compound	space group	method	result
monoclinic AgZn2InS4	Pc	DFT-r2SCAN	V/N 21.9 Å³ per atom
rhombohedral MnF3	R3	r2SCAN+U	net magnetic moment μ 0.00 Bohr magnetons per atom